Computed values

compound  theory  result
AlHCl adsorbed on Ru(0001)  rev-vdW-DF2  smallest bond length between Al of the adsorbate and Ru of the surface 2.48 Å; smallest bond length between H of the adsorbate and Ru of the surface 1.68 Å; aluminum–chlorine bond length in the adsorbate 2.10 Å; aluminum–hydrogen bond length in the adsorbate 1.95 Å
AlH(CH3) adsorbed on Al-terminated RuAl(100)  rev-vdW-DF2  smallest bond length between Al of the adsorbate and Ru of the surface 2.49 Å; d_min(Al_ads-Al_surf) 2.56 Å; smallest bond length between H of the adsorbate and Al of the surface 1.77 Å; aluminum–carbon bond length in the adsorbate 1.97 Å; carbon–hydrogen bond length in the adsorbate 1.10 Å; aluminum–hydrogen bond length in the adsorbate 1.77 Å